First-principles data

Within r²SCAN+rVV10, Al$_{4}$As$_{7}$Ga$_{3}$ (R3m) (R3m ordered phase, 43% dissimilar pairs) (remark: doubtful: it includes the strain energy of another functional's geometry) is found to have an energy relative to the R3m order with 29% unlike pairs of 0.793 meV/atom. Within Stillinger-Weber (force field), S$_{4}$Se$_{3}$Zn$_{7}$ (R3m) (R3m ordered phase, 43% dissimilar pairs) is found to have an energy relative to the R3m order with 29% unlike pairs of 1.169 meV/atom. Within PBE+D3, Mg3Zn4O7 (R3m) (R3m order with 43% unlike pairs) is found to have an energy relative to the R3m order with 29% unlike pairs of -2.517 meV/atom.